Calculated properties

Calculations on the TS geometry for migration of atomic fluorine into the Mo3Si(110) surface terminated by Si (adsorbed F at 10.3 nm⁻² (7/cell), least-bound atom only, rest left on the surface, connecting its best site in the top 2.15 Å with its best site 2.15–4.3 Å into the slab) with rev-vdW-DF2 yield a vibrational frequency of F in the fixed host (lower of two modes across the path) of 483 cm⁻¹ and a vibrational frequency of F in the fixed host (higher of two modes across the path) of 494 cm⁻¹. Calculations on an ordered monolayer of the phosphonic acid C6H7O3P (R-PO(OH)2 → RPO3H* + ½ H2, R = phenyl) on bare θ-TaN(0001), Ta termination (Γ = 3.84 molecules nm⁻², 2/cell) with r²SCAN+rVV10 on rev-vdW-DF2 geometries (remark: not checked against measurements) yield a work function of the uncoated surface of 5.24 eV. With r²SCAN ΔSCF on r²SCAN+rVV10 geometries, we obtain for a C atom (bonded to 3 H and C; C-C 1.48 Å) of intact adsorbed acetylacetone (enol) on F-covered AlN(0001) (3 F per 4 topmost Al) (1.00 nm⁻² coverage) (remark: its lab check passed, but had no case like this; the slab has an unscreened polarization field; the slab's own field lowers the top's lines by roughly 0.55 eV against the substrate's; a bond of the surface opens) a core-level C 1s binding energy (from the vacuum level of the adsorbate-free surface, calibrated to one measured line) of 291.27 eV. With LAK on r²SCAN geometries, we obtain for BP (F-43m) with Sn on 1.56% of the B sites (6.7×10²⁰ cm⁻³) (periodic array of neutral dopants, at the undoped r2SCAN lattice, no spin-orbit coupling) (remark: not checked against measurements) a Fermi level above the conduction band edge of 0.165 eV. Calculations on P21/c Hf0.5Zr0.5O2 with 9.38% of the cations replaced by Ga and 9.38% by P (stress-free, Hf13Zr13Ga3P3O64 SQS supercell, one configuration) with r²SCAN+rVV10 yield an effective coordination number of P of 4.0, a mean bond length of P of 1.551 Å, an effective coordination number of O of 2.8 and a mean bond length of O of 1.992 Å. With r²SCAN+rVV10//rev-vdW-DF2, we obtain for the reaction HI* → H* + I* on Si-terminated tetragonal WSi2(112) precovered with 14.5 O per nm² (1.24 nm² cell) (remark: the same calculation in rev-vdW-DF2 missed its lab check on clean surfaces' barriers; the layer has a lower arrangement that the search missed; the barrier may be too high, as the path starts above the reactants' lowest state; the surface itself rearranges; the layer rearranges into a higher form than its reference, and a lower one may exist; may include a further rebuilding of the surface; the clean surface's value is doubtful) an energy of the transition state less that on the clean surface, both relative to the gas of 2.05 eV. Calculations on an indium–calcium defect pair (In_Ga–Ca_Ga) in beta-Ga2O3 [C2/m, #12] (charge 0, spin 1/2, on the Ga site with 6 O at a mean 2.00 Å and the Ga site with 6 O at a mean 2.00 Å, about C1 symmetry, nucleus: Ga with 6 O at 1.94 to 2.08 Å, 4.39 Å from the atom with the most spin) with PBEsol on HSE06 geometries yield a quadrupole coupling eQVzz/h of ⁶⁹Ga of 11.2 MHz and a net spin on the atom (in its Voronoi cell) of 0.000 electrons. With HSE06 + one-dimensional multiphonon theory, we obtain for interstitial H in cubic Sc2O3 [Ia-3] (net spin 1 μB at charge 0 and 0 μB at charge -1) (remark: one charge is never the lowest (negative U); from an extrapolated curve; other routes probably dominate; depends on where the coupling is taken; such values missed their lab check badly, and real capture can be far faster) a direct multiphonon capture cross-section at 300 K (hole capture at charge -1) of 1.5e-15 cm², a direct multiphonon capture cross-section at 150 K (hole capture at charge -1) of 1.8e-15 cm², a direct multiphonon capture cross-section at 450 K (hole capture at charge -1) of 1.6e-15 cm², a direct multiphonon capture coefficient at 300 K (hole capture at charge -1) of 6.6e-09 cm³/s and an activation energy of the capture cross-section near 300 K (hole capture at charge -1) of 0.00 eV. With HSE, we obtain for beryllium incorporated on the zirconium sublattice (Be_Zr) in monoclinic ZrO2 [P21/c, #14] (spin magnetic moments of 0 and 1 μB in charge states 0 and -1, respectively, metastable in charge state -1) (remark: it has rearranged away from the named sites; the same atoms are lower as another defect; one charge is never the lowest (negative U); one vibration describes it poorly; from an extrapolated curve; such barriers missed their lab check, and real ones can be far lower) a classical capture barrier from the configuration-coordinate curves (electron capture at charge 0) of 0.07 eV and a Marcus capture barrier (electron capture at charge 0) of 0.00 eV. Calculations on tetragonal P42/nmc HfO2 with Sr and Ta substituting 3.12% and 6.25% of the cations, respectively (stress-free, Hf29Ta2SrO64 SQS supercell, one configuration) with HSE (remark: the same calculation in r2SCAN+rVV10 missed its lab check; the tetragonal cell is distorted, and is tetragonal only on average) yield a mean static permittivity (at fixed strain) of 28.4, a lowest principal static permittivity (at fixed strain) of 22.8, a middle principal static permittivity (at fixed strain) of 29.8 and a highest principal static permittivity (at fixed strain) of 32.6. With r²SCAN on HSE06 geometries, we obtain for a carbon–carbon defect pair (C_Al–C_Al) in alpha-Al2O3 (charge +3, spin 1/2, about C1 symmetry, nucleus: Al with 5 O at 1.82 to 1.99 Å, 1.99 Å from the atom with the most spin) (remark: the isotropic part lacks core polarization) an isotropic ²⁷Al hyperfine coupling a of -12.9 MHz and an axial ²⁷Al hyperfine coupling b (A∥ = a + 2b) of 0.76 MHz. Calculations on the reaction AlMe3 → AlMe2* + Me* (dissociative adsorption) on Pt(111) clean surface (cell cross-section 1.07 nm² parallel to the surface) with RPBE//r²SCAN+rVV10 (remark: not checked against measurements; its electronic state is in doubt; other bonds change too) yield a reaction energy (from the separated reactants to the product) of -2.02 eV. Calculations on an O atom (neighbours Ga at 1.86 Å (which has 4 O), Ga at 1.90 Å (5 O), In at 2.07 Å (5 O); 3.8 Å from the defect) at an O vacancy (charge 0; the missing O was bonded to 1 In and 2 Ga; nearest metals Ga at 1.7 Å, In at 1.8 Å, Ga at 2.4 Å, Ga at 3.4 Å and Ga at 3.4 Å) in amorphous InGaO_x (In/Ga = 1/2) with r²SCAN ΔSCF (remark: not checked against measurements; a learned potential made the glass; it may ionize in a larger cell) yield a core-level O 1s binding-energy shift (relative to its element's mean in the defect-free film) of 0.28 eV. With HSE, we obtain for In-on-Hf substitutional defect near the amorphous HfO2/amorphous In3GaZn2O8 heterointerface (z = 5.6 Å into a-HfO2 (z = 0 at interface 2), bonding neighbors: 6 O) (remark: one site in one model) a net spin moment (charge state -1) of 0.00 μB, a length of the In atom's shortest bond, to O (charge state -1) of 2.035 Å and an intrinsic atomic orbital (IAO) charge of the In atom (charge state -1) of 1.19 e. With ωB97M-V/C-PCM//B3LYP-D4, we obtain for HF2⁻-induced rupture of the Si–Si bond in the model SiGe cluster Si(OH)3-Si(SiH3)2GeH3 in water (associative attack at 1 molar etchant, with 3 more water molecules included explicitly) (remark: this method missed its lab check; the change with temperature is unreliable) a log10 of the Eyring rate per bond in s⁻¹ (80 °C, 1 mol/L of etchant) of 5.6. Calculations on the recoil ejection of H from the surface of surface obtained by adding 10.6 H atoms per nm² to bare W(110) (outermost H atom with 3 H-W bonds to the surface, recoil along the outward surface normal, 0.85 nm² cell, 0 K) with r²SCAN yield a mean length of its H-W bonds to the surface (before the kick) of 2.00 Å, a Bader charge of the kicked H (before the kick) of -0.42 e and a mean Bader charge of the W bonded to it (before the kick) of 0.28 e. Calculations on a single Mn adatom at an A step (with a square microfacet) of Rh(111) with RPBE (remark: the same calculation in r2SCAN+rVV10 missed its lab check on barriers) yield a hopping barrier on the upper terrace of 0.114 eV, a hopping barrier along the step's foot of 0.405 eV, a barrier for descending the step by a hop, from its upper edge of 0.411 eV, a Ehrlich-Schwoebel barrier by a hop (descent saddle less terrace saddle) of 0.423 eV, a barrier for descending the step by exchange, from its upper edge of 0.576 eV and a Ehrlich-Schwoebel barrier by exchange (descent saddle less terrace saddle) of 0.588 eV. Calculations on the reaction Si-H* + Si2Cl6 → Si-Si(SiCl3)Cl2* + HCl (ligand exchange on a hydrogen-ended surface; SiCl3 = trichlorosilyl) on H-terminated Si(110) (one H per surface Si atom) (calculated in a cell of 1.25 square nanometers) with transition-state theory on HSE06-D3(BJ)//r²SCAN+rVV10 with a ωB97M-V cluster correction (remark: not checked against measurements) yield a log10 of the rate of crossing the barrier in s⁻¹ (from the gas at 1 Torr, per free site, 100 °C) of -30.7, a log10 of the rate of crossing the barrier in s⁻¹ (from the gas at 1 Torr, per free site, 200 °C) of -24.1, a log10 of the rate of crossing the barrier in s⁻¹ (from the gas at 1 Torr, per free site, 300 °C) of -19.8, a log10 of the rate of crossing the barrier in s⁻¹ (from the gas at 1 Torr, per free site, 400 °C) of -16.7, a log10 of the rate constant of crossing the barrier in s⁻¹ (from the adsorbed state, 100 °C) of -24.5 and a log10 of the rate constant of crossing the barrier in s⁻¹ (from the adsorbed state, 200 °C) of -16.6. With PBE0-D3(BJ)/SMD//B3LYP-D4, we obtain for the aqueous reaction H2O + H12OSi6 (SMILES O[SiH]1[SiH2][SiH2][SiH2][SiH2][SiH2]1) → SiH(OH)2(SiH2SiH2SiH2SiH2SiH3) (solutes in molecular (undissociated) form, 1 M in pure water, implicit solvation only) (remark: checked against only a few measurements) a Gibbs energy of reaction at 25 °C of -61.9 kJ/mol. Calculations on the reaction N-InMe(NH2)* + NH3 → N-In(NH2)2* + CH4 (co-reactant's ligand exchange; following N-H* + InMe3 → N-InMe2* + CH4 and then N-InMe2* + NH3 → N-InMe(NH2)* + CH4; the grafted In is bonded to one N and two NH2 of the surface) on (0001)-oriented beta-Si3N4 with surface concentrations of 6.0 NH2/nm2 and 6.0 NH/nm2 (calculated in a cell of 1.50 square nanometers) with r²SCAN+rVV10 yield a length of the new In-N bond in the product of 2.12 Å. Calculations on N on P's site next to O on P's site in zinc-blende GaP [F-43m] (charge 0, Cs symmetry, atom: the defect's N, with 4 Ga as neighbours) with r²SCAN yield an on-site force constant (stiffest axis, with all other atoms held) of 12.2 eV/Å², an on-site force constant (middle axis, with all other atoms held) of 11.3 eV/Å² and an on-site force constant (softest axis, with all other atoms held) of 9.89 eV/Å². With r²SCAN+rVV10, we obtain for one B atom on suspended monolayer h-BN containing a six-atom single-ring pore edged by 6 atoms, each terminated with one H (remark: barely checked against measurements; a lower state that displaces an atom of the sheet isn't counted) a binding energy (at its deepest site, against the free atom, positive if bound) of 1.17 eV and an energy relative to an adatom on the pristine sheet (at its deepest site) of -0.53 eV. Calculations on Sb-doped MgZnO2 (Pmc2₁) with 3.12% of the Mg sites replaced by Sb (6.6×10²⁰ cm⁻³) (chemically ordered alloy, periodic neutral impurities, r2SCAN lattice of the undoped host, spin-orbit coupling neglected) with LAK on r²SCAN geometries (remark: not checked against measurements) yield a band velocity relative to the undoped band's (corrected for the array's band folding, at the Fermi surface) of 0.85, a spectral weight kept by the unfolded band (at the Fermi surface) of 82 %, a share of the band on Sb (at the Fermi surface) of 6.7 % and a share of the band on the replaced atom before doping (at the Fermi surface) of 0.3 %. With r²SCAN, we obtain for a Ga atom (with a share of the trapped electrons; neighbours O at 1.89, 1.93 and 1.94 Å; nearest metal Zn at 2.68 Å; 1.66 Å from the defect) at an O vacancy holding one H (charge -1; as H on metal; the missing O was bonded to 1 In, 1 Ga and 2 Zn; nearest metals Ga at 1.7 Å, Zn at 1.9 Å, Zn at 1.9 Å, In at 2.6 Å and Ga at 3.2 Å) in amorphous In-Ga-Zn-O (In:Ga:Zn = 4:2:3) (remark: not checked against measurements; a learned potential made the glass; metals trap two of the electrons, and in HSE06 such forms are almost never as stable as charge +1; without the cell's charged background, about 0.2 eV higher per unit of positive charge; with the core hole its sign may differ) an initial-state Ga 1s binding-energy shift (relative to its element's mean in the defect-free film) of 0.32 eV and an initial-state Ga 1s binding-energy shift (relative to the same atom without the defect) of 0.02 eV. Calculations on Mg on Hf's site next to Ti on Hf's site in monoclinic HfO2 [P21/c] (net spin 1 μB at charge -1 and 0 μB at charge -2) with HISS (remark: one charge is never the lowest (negative U)) yield a mass-weighted displacement ΔQ between the charge states (-1/-2) of 3.31 amu^½ Å and a largest displacement of an atom between the charge states (-1/-2) of 0.18 Å. With HSE06 on r²SCAN geometries, we obtain for an O atom (bonded to 2 In and 2 Ga; 3.36 Å from the defect) at interstitial H (charge -1; as a hydroxyl; nearest metals Ga at 2.6 Å, Ga at 2.6 Å, Ga at 2.7 Å, Ga at 2.8 Å and Ga at 3.0 Å) in amorphous InGaO_x (In/Ga = 1/5) (remark: such values missed their lab check; a learned potential made the glass; metals trap two of the electrons, and in HSE06 such forms are almost never as stable as charge +1; includes a lasting rearrangement of the glass) a quadrupole coupling C_Q of ¹⁷O of 2.47 MHz. With HSE, we obtain for an O vacancy with extra H near the As-terminated In0.5Ga0.5As(001)/Al2O3 interface (in amorphous Al2O3, 5.2 Å from interface 1, where the upper (001) face of In0.5Ga0.5As, terminated by As, meets Al2O3) (remark: one site in one model; the passivant doesn't stay bonded at the defect) a net spin moment (charge state +3) of 0.00 μB, a length of the H atom's shortest bond, to O (charge state +3) of 0.963 Å and an intrinsic atomic orbital (IAO) charge of the H atom (charge state +3) of 0.40 e. Calculations on solid Cr(tmeda)(BH4)2 (molecular crystal, space group C2/c, Z = 2 in the primitive cell) with PBE0-D4//rev-vdW-DF2 (remark: the same calculation in rev-vdW-DF2 missed its lab check on differences between like compounds) yield a static sublimation energy (no vibrations) of 149.6 kJ/mol, a sublimation enthalpy at 298 K of 142.9 kJ/mol and a D4 dispersion part of the static sublimation energy of 89.2 kJ/mol. With BEEF-vdW on rescaled rev-vdW-DF2 geometries, we obtain for near-surface diffusion of atomic H into the Ru(10-10) slab (10.1 at./nm² of adsorbed H (7 per simulation cell), surface-to-subsurface migration of the weakest-bound atom between its most stable sites, final depth up to 2.15 Å, others as surface spectators) (remark: not checked against measurements) an overall barrier (without zero-point energy) of 0.96 eV. Calculations on an O atom (neighbours Zn at 1.98 Å (which has 4 O), Zn at 2.11 Å (3 O), In at 2.13 Å (6 O), In at 2.16 Å (5 O); 2.82 Å from the defect) at an O vacancy (charge 0; the missing O was bonded to 2 In and 1 Zn; nearest metals Zn at 1.7 Å, In at 1.8 Å, In at 2.3 Å, Ga at 3.2 Å and Ga at 3.2 Å) in a-InGaZnO4 model prepared by cooling at 270 K/ps with r²SCAN with half a core hole (remark: such values missed their lab check; a learned potential made the glass) yield a shift of the onset of the O K-edge absorption (relative to the same atom without the defect) of -0.52 eV and a shift of the centroid of the O K-edge absorption (relative to the same atom without the defect) of -0.13 eV. With optB88-vdW//rev-vdW-DF2, we obtain for the reaction MoCp(CO)2(NO)* → MoCp(CO)2* + NO* on Mo(321) precovered with 10.8 O per nm² (1.67 nm² of surface per periodic cell) (remark: the same calculation in rev-vdW-DF2 missed its lab check on clean surfaces' barriers) an activation barrier from the adsorbed reactant of 0.77 eV and an energy of the transition state relative to the gas-phase reactant of -2.22 eV. Calculations on a vacancy–carbon defect pair (V_B–C_B) in h-BN (at the measured lattice, charge 0, spin 1, about Cs symmetry, nucleus: B with 3 N at 1.40 to 1.46 Å, 1.4 Å from the atom with the most spin) with DD-PBE0 on HSE06 geometries (remark: not fully relaxed) yield an isotropic ¹¹B hyperfine coupling a of -4.47 MHz, an axial ¹¹B hyperfine coupling b (A∥ = a + 2b) of 3.46 MHz, a quadrupole coupling eQVzz/h of ¹¹B of 3.54 MHz and a net spin on the atom (in its Voronoi cell) of 0.003 electrons.